Task: estimate the DFT-PBEsol result for TiMoN in No. 129.
Answer: elastic modulus C33 473.4 GPa, elastic modulus C44 99.08 GPa, ν_VRH 0.295, vL (polycrystal) 7.584 km/s, polycrystalline transverse sound velocity 4.086 km/s and elastic Debye temperature θD 600.3 K

Task: estimate the DFT-r2SCAN result for Ga substituting for Pb (next to 4 S and 2 Se) in PbSnSSe in P2/m (1 in 8).
Answer: calculated highest occupied to lowest unoccupied eigenvalue gap 0.000 eV

Task: estimate the EAM (force field) result for FePtNi2 in I-4m2.
Answer: elastic modulus C44 98.86 GPa and ν_VRH 0.365

Q: What does DFT-HSE06 give for SrCuSb in No. 194?
A: The calculated Eg^dir is 0.966 eV.

Task: estimate the DFT-r2SCAN result for the (11-20) surface of LuCuZnAs2 in P3m1 (8.1 Å film).
Answer: nearest-neighbor distance averaged over all atoms 2.498 Å, film thickness t from the outermost nuclear positions 6.516 Å and smallest interatomic separation 2.389 Å

Task: estimate the DFT-HSE06 result for a Nb-for-Zr substitution in Zr₂PdAl₃ in No. 166 (1 in 8).
Answer: substitutional energy 0.46 eV

Task: estimate the DFT-HSE06 result for Y₄ScCu₅ in No. 123 (remark: doubtful: it includes the strain energy of another functional's geometry).
Answer: formation energy from the elements -0.25 eV per atom

Task: estimate the HSE03 result for SrMn₂SiGe in No. 63.
Answer: magnetization M 1.63 μB/atom